Relaxed structures from a DFT study of S on Se's site in MgZn3Se4 (P-43m)

They can include metastable forms and reference structures, such as a clean host or a free molecule. Learned potentials proposed many of the starting structures, and made any amorphous part.

A periodic cell (Mg6SSe23Zn18), relaxed in r2SCAN:
48
Lattice="-5.7376 -5.7376 5.7376 -5.7376 5.7376 5.7376 -5.7376 0 -11.4751" pbc="T T T"
Se -7.192 -1.441 -10.009
Zn -8.611 -0.012 -8.587
Se -10.013 -1.482 -7.179
Se -7.197 1.475 -7.214
Mg -11.422 -5.663 -5.672
Zn -8.664 -2.92 -5.68
Mg -5.76 0.001 -5.721
Zn -8.604 2.879 -5.745
S -10.005 -4.258 -4.255
Se -12.933 -1.475 -4.265
Se -7.234 -1.481 -4.267
Se -10.013 1.482 -4.263
Zn -11.427 -2.923 -2.913
Zn -5.748 -2.865 -2.864
Zn -14.34 -0.013 -2.865
Zn -8.619 0 -2.864
Zn -2.876 0.008 -2.859
Zn -11.491 2.878 -2.856
Se -7.232 -4.264 -1.481
Se -10.02 -1.484 -1.481
Se -4.282 -1.458 -1.461
Se -12.968 1.477 -1.453
Se -7.217 1.48 -1.468
Se -10.022 4.303 -1.477
Se -15.76 -1.439 -1.443
Zn -8.614 -2.866 0.003
Mg -11.479 0.004 -0.008
Mg -5.746 0.02 0.01
Zn -8.614 2.891 -0.009
Se -10.021 -4.258 1.478
Se -7.209 -1.466 1.472
Se -12.967 -1.438 1.47
Se -10.009 1.484 1.466
Se -4.271 1.478 1.487
Se -7.212 4.285 1.47
Zn -14.402 0.057 2.825
Zn -5.741 -2.871 2.875
Zn -11.494 -2.849 2.873
Zn -8.612 0.005 2.87
Zn -5.742 2.888 2.878
Se -7.197 -4.272 4.286
Se -10.015 -1.459 4.278
Se -7.213 1.483 4.268
Zn -8.606 -2.867 5.741
Mg -11.488 0.02 5.733
Mg -5.744 0.014 5.74
Zn -8.6 2.89 5.738
Se -10.002 1.478 7.202

A periodic cell (Mg6SSe23Zn18, charge +2), relaxed in r2SCAN:
48
Lattice="-5.7376 -5.7376 5.7376 -5.7376 5.7376 5.7376 -5.7376 0 -11.4751" pbc="T T T"
Se -7.308 1.463 -7.182
Se -10.066 -1.554 -7.13
Zn -8.468 -2.946 -5.899
Mg -5.758 -0.027 -5.757
Mg -11.471 -0.01 -5.692
Zn -8.434 2.89 -5.53
Se -7.258 -1.526 -4.321
Se -4.275 1.401 -4.283
Se -9.98 1.506 -4.311
Zn -11.36 2.982 -2.958
Zn -8.599 0.005 -2.934
Zn -2.929 -0.043 -2.853
Zn -14.254 0.268 -2.874
Zn -5.634 2.746 -2.777
Zn -11.861 -2.518 -2.512
Se -12.691 1.533 -1.551
Se -9.963 4.363 -1.551
Se -7.239 -4.265 -1.547
Se -9.958 -1.522 -1.529
Se -4.311 -1.49 -1.473
Se -7.231 1.437 -1.476
Se -15.394 -0.825 -0.836
Zn -8.637 2.897 -0.08
Zn -8.62 -2.949 0.006
Mg -11.326 0.015 -0.011
Mg -5.776 -0.038 -0.008
Mg -0.392 0.116 0.108
S -15.325 0.806 0.796
Se -7.25 4.3 1.44
Se -12.662 -1.529 1.518
Se -7.264 -1.483 1.451
Se -1.591 -1.487 1.539
Se -9.954 1.515 1.472
Se -4.32 1.461 1.512
Zn -6.18 2.52 2.56
Zn -14.158 -0.128 2.781
Zn -11.486 2.865 2.828
Zn -5.809 -2.838 2.867
Zn -3.013 -0.053 2.946
Zn -8.656 -0.045 2.868
Se -7.332 -4.201 4.244
Se -10.037 -1.462 4.304
Se -7.277 1.422 4.344
Mg -11.513 0.029 5.704
Zn -8.704 -2.845 5.76
Zn -8.704 2.869 5.751
Se -7.328 -1.411 7.245
Se -10.087 1.487 7.236

A periodic cell (Mg6SSe23Zn18, charge -2), relaxed in r2SCAN with forces of up to 0.13 eV/Å left:
48
Lattice="-5.7376 -5.7376 5.7376 -5.7376 5.7376 5.7376 -5.7376 0 -11.4751" pbc="T T T"
Se -7.281 1.406 -7.161
Mg -5.749 -0.016 -5.759
Mg -11.372 -5.592 -5.662
Zn -8.695 2.833 -5.725
Zn -8.727 -2.845 -5.6
S -9.954 -4.255 -4.271
Se -7.2 -1.433 -4.233
Se -10.096 1.446 -4.213
Zn -8.614 0.013 -2.853
Zn -2.843 -0.045 -2.902
Zn -5.768 2.871 -2.921
Zn -11.493 3.004 -2.882
Zn -13.778 -0.422 -2.273
Zn -12.136 -2.117 -2.127
Se -4.262 -1.484 -1.492
Se -7.196 1.485 -1.477
Se -9.961 4.353 -1.518
Se -9.816 -1.5 -1.403
Se -12.944 1.77 -1.399
Mg -11.637 -0.101 -0.237
Zn -8.499 -2.921 0.025
Mg -5.742 -0.014 -0.026
Zn -8.652 2.867 -0.049
Se -1.472 -1.391 1.398
Se -10.078 1.42 1.355
Se -4.284 1.473 1.416
Se -7.207 4.256 1.397
Se -9.993 -4.289 1.455
Se -12.992 -1.493 1.474
Se -7.154 -1.48 1.486
Zn -14.36 0.116 2.734
Zn -5.65 -2.92 2.826
Zn -8.647 0.005 2.786
Zn -2.897 -0.017 2.85
Zn -11.461 2.849 2.831
Zn -5.763 2.864 2.829
Se -7.174 -4.325 4.194
Se -10.036 -1.474 4.186
Se -7.259 1.479 4.202
Se -4.299 -1.443 4.273
Se -12.873 1.427 4.253
Se -4.395 4.234 4.32
Zn -8.605 -2.905 5.59
Mg -5.809 0.012 5.702
Mg -11.371 0.027 5.771
Zn -8.64 2.83 5.769
Se -7.23 -1.558 6.965
Se -9.895 1.409 7.276

A periodic cell (Mg6SSe23Zn18, charge -1, atomic moments summing to 0.6 μB), relaxed in r2SCAN:
48
Lattice="-5.7376 -5.7376 5.7376 -5.7376 5.7376 5.7376 -5.7376 0 -11.4751" pbc="T T T"
Se -7.194 -1.44 -10.014
Zn -8.617 -0.011 -8.588
Se -10.017 -1.481 -7.176
Se -7.198 1.473 -7.222
Mg -11.418 -5.661 -5.671
Zn -8.667 -2.925 -5.671
Mg -11.482 0.012 -5.727
Mg -5.762 0.004 -5.728
Zn -8.606 2.87 -5.748
S -10.006 -4.268 -4.255
Se -12.929 -1.481 -4.265
Se -7.225 -1.476 -4.262
Se -10.012 1.481 -4.264
Zn -11.422 -2.924 -2.919
Zn -5.741 -2.864 -2.866
Zn -14.339 -0.004 -2.868
Zn -8.621 0.001 -2.863
Zn -2.871 0.001 -2.862
Zn -11.493 2.869 -2.858
Se -7.228 -4.254 -1.48
Se -10.017 -1.479 -1.468
Se -4.282 -1.453 -1.452
Se -7.215 1.484 -1.467
Se -10.024 4.299 -1.478
Se -15.764 -1.44 -1.446
Se -12.969 1.482 -1.447
Zn -8.615 -2.866 0.01
Mg -11.482 0.008 -0.011
Mg -5.748 0.027 0.012
Zn -8.621 2.888 -0.011
Se -10.019 -4.269 1.479
Se -7.208 -1.456 1.474
Se -12.96 -1.444 1.462
Se -10.011 1.477 1.464
Se -4.276 1.482 1.484
Se -7.206 4.283 1.459
Zn -14.398 0.055 2.819
Zn -11.49 -2.851 2.862
Zn -5.744 -2.87 2.88
Zn -8.618 0.008 2.872
Zn -5.744 2.886 2.88
Se -7.2 -4.281 4.284
Se -10.022 -1.455 4.278
Se -7.214 1.477 4.272
Zn -8.605 -2.866 5.739
Mg -11.484 0.034 5.734
Zn -8.601 2.885 5.742
Se -10.005 1.488 7.207

A periodic cell (Mg12SSe47Zn36), relaxed in r2SCAN:
96
Lattice="5.7376 11.4751 5.7376 5.7376 5.7376 -11.4751 -5.7376 11.4751 -5.7376" pbc="T T T"
S 1.477 18.692 -15.733
Zn 2.824 17.273 -14.386
Zn -0.003 14.346 -14.344
Zn 2.87 22.948 -14.339
Se 1.468 15.764 -12.964
Se 4.259 18.683 -12.952
Se 4.267 12.945 -12.944
Se 4.272 24.421 -12.938
Zn 2.869 8.603 -11.473
Mg 0.001 11.472 -11.47
Mg 5.739 11.477 -11.472
Zn 2.861 14.354 -11.483
Mg -0.002 17.206 -11.469
Mg 5.734 17.217 -11.476
Zn 2.866 20.076 -11.472
Mg 5.739 22.949 -11.472
Se 4.289 9.985 -10.007
Se 1.47 12.946 -9.999
Se 7.209 12.947 -10.002
Se -1.474 15.737 -9.999
Se 4.267 15.745 -10.005
Se 1.466 18.68 -10.002
Se 4.269 21.477 -10.007
Zn 5.798 8.564 -8.648
Zn 2.883 11.461 -8.611
Zn -0.013 14.335 -8.587
Zn 5.736 14.346 -8.605
Zn 2.865 17.206 -8.605
Zn 8.62 17.208 -8.591
Zn -0.002 20.075 -8.6
Zn 5.733 20.074 -8.603
Zn 2.869 22.943 -8.611
Zn 8.605 22.943 -8.605
Se 4.294 7.2 -7.227
Se 1.474 9.999 -7.21
Se 7.212 9.993 -7.215
Se -1.492 12.938 -7.18
Se 4.274 12.941 -7.205
Se 1.469 15.74 -7.2
Se 7.206 15.746 -7.203
Se 4.265 18.676 -7.201
Se 1.47 21.48 -7.205
Se 7.206 21.476 -7.205
Se 4.271 24.415 -7.208
Mg 0.003 5.734 -5.736
Zn -2.871 8.609 -5.739
Zn 2.887 8.599 -5.749
Mg -5.676 11.536 -5.674
Mg 0.004 11.469 -5.737
Mg 5.746 11.466 -5.742
Zn -2.913 14.302 -5.676
Zn 2.873 14.338 -5.737
Zn 8.619 14.359 -5.736
Mg -0.007 17.203 -5.727
Mg 5.738 17.212 -5.732
Zn 2.862 20.073 -5.733
Zn 2.87 25.812 -5.74
Se 1.475 7.209 -4.267
Se -1.49 10.026 -4.267
Se 4.273 10.003 -4.266
Se 1.471 12.942 -4.269
Se 7.218 12.947 -4.277
Se -1.481 15.731 -4.261
Se 4.269 15.742 -4.265
Se 10.027 15.762 -4.273
Se 1.459 18.684 -4.256
Se 7.207 18.68 -4.264
Se 4.264 21.477 -4.265
Zn 2.862 5.723 -2.853
Zn -0.009 8.617 -2.874
Zn 2.867 11.469 -2.87
Zn 0 14.339 -2.87
Zn 5.74 14.335 -2.874
Zn 2.862 17.205 -2.866
Zn 8.611 17.204 -2.872
Zn 0 20.096 -2.855
Zn 5.733 20.074 -2.866
Zn 2.865 22.942 -2.862
Se 4.267 7.203 -1.461
Se 1.467 10.008 -1.469
Se 4.272 12.939 -1.47
Se 1.466 15.739 -1.467
Se 7.209 15.739 -1.473
Se 4.265 18.677 -1.464
Se 1.467 4.247 -1.447
Se 1.463 21.499 -1.447
Zn 2.867 8.609 0
Mg 5.741 11.474 0.002
Zn 2.869 14.338 -0.004
Se 4.27 10.009 1.47
Se 1.476 12.941 1.478
Se 7.21 12.942 1.471
Se 4.268 15.739 1.469
Se 1.47 18.683 1.472
Zn 5.738 14.34 2.87
Se 4.288 12.94 4.29

A periodic cell (Mg6SSe23Zn18), relaxed in HSE06:
48
Lattice="-5.7376 -5.7376 5.7376 -5.7376 5.7376 5.7376 -5.7376 0 -11.4751" pbc="T T T"
Se -7.196 -1.441 -10.009
Zn -8.613 -0.01 -8.586
Se -10.017 -1.48 -7.178
Se -7.197 1.476 -7.211
Mg -11.425 -5.674 -5.675
Zn -8.661 -2.915 -5.68
Mg -5.757 -0.001 -5.726
Zn -8.606 2.882 -5.744
S -10.015 -4.26 -4.265
Se -12.925 -1.482 -4.266
Se -7.227 -1.477 -4.268
Se -10.017 1.48 -4.268
Zn -11.426 -2.916 -2.909
Zn -5.744 -2.864 -2.866
Zn -14.335 -0.011 -2.868
Zn -8.618 0.003 -2.867
Zn -2.871 0.011 -2.855
Zn -11.492 2.88 -2.858
Se -7.226 -4.268 -1.479
Se -10.019 -1.474 -1.475
Se -4.284 -1.452 -1.459
Se -7.216 1.476 -1.463
Se -10.019 4.301 -1.478
Se -15.758 -1.438 -1.447
Se -12.963 1.476 -1.449
Zn -8.616 -2.866 0.003
Mg -11.484 -0.001 -0.009
Mg -5.746 0.017 0.012
Zn -8.615 2.892 -0.006
Se -10.025 -4.264 1.477
Se -7.211 -1.462 1.47
Se -12.966 -1.437 1.471
Se -10.019 1.474 1.454
Se -4.276 1.474 1.486
Se -7.209 4.291 1.467
Zn -14.403 0.059 2.822
Zn -5.741 -2.868 2.872
Zn -11.494 -2.849 2.872
Zn -8.614 0.011 2.868
Zn -5.744 2.89 2.879
Se -7.192 -4.269 4.295
Se -10.015 -1.456 4.274
Se -7.206 1.476 4.276
Zn -8.611 -2.864 5.743
Mg -11.483 0.018 5.734
Mg -5.744 0.008 5.744
Zn -8.604 2.887 5.74
Se -10.003 1.472 7.206

A periodic cell (Mg6SSe23Zn18, charge +2), relaxed in HSE06 with forces of up to 0.14 eV/Å left:
48
Lattice="-5.7376 -5.7376 5.7376 -5.7376 5.7376 5.7376 -5.7376 0 -11.4751" pbc="T T T"
Se -7.298 1.446 -7.179
Se -10.075 -1.549 -7.125
Zn -8.475 -2.945 -5.902
Mg -5.76 -0.028 -5.751
Mg -11.468 -0.013 -5.69
Zn -8.436 2.87 -5.532
Se -7.252 -1.531 -4.332
Se -4.277 1.398 -4.292
Se -9.989 1.492 -4.307
Zn -8.588 0.002 -2.94
Zn -2.93 -0.037 -2.851
Zn -14.25 0.266 -2.879
Zn -11.359 2.981 -2.949
Zn -5.642 2.747 -2.788
Zn -11.859 -2.522 -2.518
Se -7.239 -4.269 -1.545
Se -9.955 -1.514 -1.529
Se -4.322 -1.48 -1.469
Se -7.228 1.432 -1.469
Se -12.69 1.522 -1.542
Se -9.967 4.372 -1.535
Se -15.37 -0.81 -0.812
Zn -8.635 2.899 -0.078
Zn -8.617 -2.943 0.005
Mg -11.323 0.013 -0.016
Mg -5.779 -0.037 -0.007
Mg -0.394 0.117 0.113
S -15.329 0.798 0.792
Se -7.246 4.316 1.43
Se -12.667 -1.52 1.496
Se -7.257 -1.478 1.453
Se -1.589 -1.489 1.542
Se -9.964 1.51 1.461
Se -4.327 1.451 1.511
Zn -6.177 2.532 2.57
Zn -14.161 -0.13 2.785
Zn -11.487 2.865 2.827
Zn -5.805 -2.844 2.867
Zn -3.014 -0.056 2.948
Zn -8.656 -0.037 2.867
Se -7.333 -4.198 4.253
Se -10.045 -1.455 4.299
Se -7.271 1.412 4.359
Mg -11.513 0.032 5.698
Zn -8.705 2.875 5.748
Zn -8.714 -2.841 5.764
Se -7.322 -1.405 7.231
Se -10.085 1.479 7.224

A periodic cell (Mg6SSe23Zn18, charge -2), relaxed in HSE06:
48
Lattice="-5.7376 -5.7376 5.7376 -5.7376 5.7376 5.7376 -5.7376 0 -11.4751" pbc="T T T"
Se -7.285 1.386 -7.153
Mg -5.744 -0.023 -5.76
Mg -11.367 -5.586 -5.657
Zn -8.695 2.833 -5.724
Zn -8.733 -2.851 -5.594
S -9.981 -4.242 -4.257
Se -7.198 -1.433 -4.239
Se -10.097 1.442 -4.218
Zn -8.605 0.02 -2.854
Zn -2.84 -0.039 -2.902
Zn -11.493 2.998 -2.884
Zn -13.772 -0.437 -2.26
Zn -12.116 -2.154 -2.14
Se -4.268 -1.476 -1.498
Se -7.185 1.49 -1.472
Se -9.957 4.355 -1.516
Se -9.811 -1.494 -1.402
Se -12.949 1.767 -1.396
Mg -11.642 -0.107 -0.247
Zn -8.49 -2.923 0.022
Mg -5.74 -0.017 -0.024
Zn -8.66 2.859 -0.041
Se -10.1 1.407 1.347
Se -9.995 -4.294 1.443
Se -1.461 -1.394 1.379
Se -4.278 1.467 1.421
Se -7.203 4.268 1.381
Se -12.988 -1.488 1.466
Se -7.157 -1.47 1.49
Zn -14.37 0.121 2.728
Zn -11.495 -2.859 2.813
Zn -5.643 -2.916 2.818
Zn -8.649 0.022 2.788
Zn -2.895 -0.036 2.847
Zn -11.463 2.841 2.829
Zn -5.764 2.87 2.825
Se -7.162 -4.32 4.2
Se -10.038 -1.458 4.191
Se -7.256 1.489 4.215
Se -4.308 -1.443 4.286
Se -12.878 1.414 4.251
Se -4.401 4.24 4.323
Zn -8.608 -2.901 5.595
Mg -5.81 0.015 5.703
Mg -11.368 0.04 5.771
Zn -8.656 2.833 5.773
Se -7.234 -1.542 6.971
Se -9.891 1.394 7.282

A periodic cell (Mg6SSe23Zn18, charge +2), relaxed in DD-RSH-CAM with forces of up to 0.13 eV/Å left:
48
Lattice="-5.7376 -5.7376 5.7376 -5.7376 5.7376 5.7376 -5.7376 0 -11.4751" pbc="T T T"
Se -7.287 1.435 -7.183
Se -10.085 -1.549 -7.113
Zn -8.477 -2.946 -5.9
Mg -5.762 -0.027 -5.751
Mg -11.47 -0.015 -5.69
Zn -8.438 2.865 -5.539
Se -7.246 -1.524 -4.337
Se -4.284 1.392 -4.3
Se -9.998 1.483 -4.315
Zn -8.586 0.005 -2.94
Zn -2.93 -0.034 -2.852
Zn -14.254 0.263 -2.884
Zn -11.36 2.979 -2.949
Zn -5.642 2.747 -2.787
Zn -11.842 -2.536 -2.53
Se -7.232 -4.271 -1.538
Se -9.951 -1.507 -1.522
Se -4.326 -1.475 -1.462
Se -7.224 1.427 -1.46
Se -12.685 1.509 -1.533
Se -9.977 4.385 -1.531
Se -15.385 -0.806 -0.808
Zn -8.634 2.908 -0.079
Zn -8.616 -2.943 0.007
Mg -11.314 0.014 -0.014
Mg -5.778 -0.038 -0.008
Mg -0.404 0.113 0.111
S -15.353 0.793 0.787
Se -7.253 -1.468 1.447
Se -7.236 4.326 1.428
Se -12.661 -1.513 1.484
Se -1.589 -1.486 1.54
Se -4.327 1.44 1.503
Se -9.961 1.509 1.458
Zn -6.164 2.542 2.579
Zn -14.163 -0.125 2.784
Zn -11.485 2.867 2.827
Zn -5.808 -2.843 2.865
Zn -8.654 -0.033 2.873
Zn -3.018 -0.058 2.953
Se -7.33 -4.201 4.257
Se -10.052 -1.448 4.306
Se -7.26 1.411 4.368
Mg -11.514 0.034 5.698
Zn -8.707 2.871 5.749
Zn -8.715 -2.84 5.765
Se -7.311 -1.406 7.223
Se -10.096 1.472 7.219

A periodic cell (Mg6SSe23Zn18), relaxed in DD-RSH-CAM:
48
Lattice="-5.7376 -5.7376 5.7376 -5.7376 5.7376 5.7376 -5.7376 0 -11.4751" pbc="T T T"
Se -7.186 -1.433 -10.015
Zn -8.611 -0.009 -8.587
Se -10.02 -1.474 -7.173
Se -7.187 1.466 -7.204
Mg -11.422 -5.668 -5.672
Zn -8.664 -2.918 -5.68
Mg -5.76 -0.004 -5.722
Zn -8.604 2.881 -5.745
S -10.015 -4.267 -4.266
Se -12.927 -1.468 -4.271
Se -7.228 -1.473 -4.273
Se -10.023 1.473 -4.274
Zn -11.427 -2.921 -2.913
Zn -5.748 -2.863 -2.863
Zn -14.34 -0.009 -2.865
Zn -8.619 0.003 -2.864
Zn -2.876 0.012 -2.859
Zn -11.491 2.88 -2.855
Se -7.222 -4.273 -1.471
Se -10.026 -1.476 -1.475
Se -4.288 -1.45 -1.455
Se -7.207 1.471 -1.458
Se -10.028 4.311 -1.471
Se -15.766 -1.431 -1.437
Se -12.958 1.467 -1.442
Zn -8.614 -2.864 0.003
Mg -11.479 -0.001 -0.008
Mg -5.746 0.015 0.01
Zn -8.614 2.893 -0.009
Se -10.031 -4.267 1.468
Se -7.202 -1.458 1.466
Se -12.961 -1.43 1.464
Se -10.019 1.475 1.456
Se -4.281 1.469 1.477
Se -7.206 4.293 1.464
Zn -14.402 0.06 2.825
Zn -5.741 -2.869 2.875
Zn -11.494 -2.847 2.873
Zn -8.612 0.008 2.87
Zn -5.742 2.89 2.878
Se -7.187 -4.281 4.296
Se -10.022 -1.451 4.285
Se -7.203 1.474 4.279
Zn -8.606 -2.865 5.74
Mg -11.488 0.015 5.733
Mg -5.745 0.009 5.74
Zn -8.6 2.892 5.738
Se -10.012 1.47 7.191

A periodic cell (Mg6SSe23Zn18, charge -2), relaxed in DD-RSH-CAM with forces of up to 0.11 eV/Å left:
48
Lattice="-5.7376 -5.7376 5.7376 -5.7376 5.7376 5.7376 -5.7376 0 -11.4751" pbc="T T T"
Se -7.272 1.367 -7.153
Mg -5.741 -0.03 -5.759
Mg -11.369 -5.579 -5.653
Zn -8.686 2.842 -5.737
Zn -8.747 -2.846 -5.586
S -10.015 -4.228 -4.242
Se -7.192 -1.43 -4.242
Se -10.099 1.444 -4.232
Zn -8.606 0.025 -2.859
Zn -2.839 -0.04 -2.9
Zn -11.493 3.004 -2.889
Zn -13.782 -0.427 -2.272
Zn -12.103 -2.171 -2.157
Se -4.272 -1.475 -1.488
Se -7.179 1.482 -1.465
Se -9.957 4.361 -1.512
Se -9.807 -1.491 -1.396
Se -12.949 1.775 -1.391
Mg -11.647 -0.108 -0.254
Zn -8.485 -2.929 0.026
Mg -5.74 -0.019 -0.024
Zn -8.662 2.856 -0.04
Se -10.11 1.395 1.338
Se -10.001 -4.302 1.441
Se -1.456 -1.387 1.367
Se -4.284 1.46 1.416
Se -7.198 4.274 1.372
Se -12.983 -1.479 1.468
Se -7.147 -1.466 1.489
Zn -14.377 0.132 2.728
Zn -11.494 -2.859 2.817
Zn -5.637 -2.923 2.819
Zn -8.65 0.023 2.786
Zn -2.894 -0.038 2.843
Zn -11.461 2.838 2.829
Zn -5.766 2.871 2.822
Se -7.156 -4.324 4.206
Se -10.042 -1.451 4.201
Se -7.252 1.484 4.219
Se -4.316 -1.437 4.29
Se -12.87 1.404 4.257
Se -4.418 4.253 4.325
Zn -8.61 -2.904 5.598
Mg -5.809 0.018 5.702
Mg -11.363 0.04 5.775
Zn -8.655 2.826 5.779
Se -7.226 -1.534 6.966
Se -9.881 1.37 7.292
